According to the free ion's multiplets, EuCuScTe3 in Cmcm has a free f ion's effective moment at 300 K of 7.9 μB.
According to the free ion's multiplets, Ba2EuO3 in Cmcm has a free f ion's effective moment at 300 K of 7.9 μB.